Simulation summary

Compound, Space group, System, Theory, Result
Cd3MnS3Se, Amm2, -, PBEsol+DMFT, maximum long-time d-shell magnetic moment in the paramagnetic phase 4.788 μ_B; maximum equal-time d-shell moment 4.811 μ_B
Hf2TiSnTe6S2, P2/m, -, PBEsol+DMFT, maximum long-time d-shell magnetic moment in the paramagnetic phase 0.133 μ_B; maximum equal-time d-shell moment 1.479 μ_B; QP mass enhancement 1.060
MgPd5Cu2, I4/mmm, -, PBEsol+DMFT, maximum long-time d-shell magnetic moment in the paramagnetic phase 0.033 μ_B; maximum equal-time d-shell moment 0.538 μ_B; QP mass enhancement 1.029
Rb4ZrTiAs4, I222, -, PBEsol+DMFT, maximum long-time d-shell magnetic moment in the paramagnetic phase 0.000 μ_B; maximum equal-time d-shell moment 1.536 μ_B
CaFeOTe, P21/m, "(001) in-plane biaxial strain of +2%, no out-of-plane cell relaxation", PBEsol+DMFT, maximum long-time d-shell magnetic moment in the paramagnetic phase 3.776 μ_B; maximum equal-time d-shell moment 3.810 μ_B
Au4Ni2Li3, C2/m, -, PBEsol+DMFT, maximum long-time d-shell magnetic moment in the paramagnetic phase 0.308 μ_B; maximum equal-time d-shell moment 0.989 μ_B; QP mass enhancement 1.883
Ti5Si, R32, under 7.5 GPa, PBEsol+DMFT, maximum long-time d-shell magnetic moment in the paramagnetic phase 0.170 μ_B; maximum equal-time d-shell moment 1.664 μ_B; QP mass enhancement 1.188
Rh5Pd, P-3m1, -, PBEsol+DMFT, maximum long-time d-shell magnetic moment in the paramagnetic phase 0.158 μ_B; maximum equal-time d-shell moment 1.322 μ_B; QP mass enhancement 1.227
hcp Co, P63/mmc, -0.8% uniaxial strain along [1-100], PBEsol+DMFT, maximum long-time d-shell magnetic moment in the paramagnetic phase 0.614 μ_B; maximum equal-time d-shell moment 1.575 μ_B; QP mass enhancement 1.964
1T-vanadium diselenide, P-3m1, under 1.5 GPa, PBEsol+DMFT, maximum long-time d-shell magnetic moment in the paramagnetic phase 0.626 μ_B; maximum equal-time d-shell moment 1.939 μ_B; QP mass enhancement 1.607
Pb2VMo2Se10, P-3m1, -, PBEsol+DMFT, maximum long-time d-shell magnetic moment in the paramagnetic phase 1.286 μ_B; maximum equal-time d-shell moment 2.157 μ_B; QP mass enhancement 1.554
Mn3FeCo2Ni6, Pmm2, -1% biaxial strain in the (001) plane, PBEsol+DMFT, maximum long-time d-shell magnetic moment in the paramagnetic phase 3.071 μ_B; maximum equal-time d-shell moment 3.353 μ_B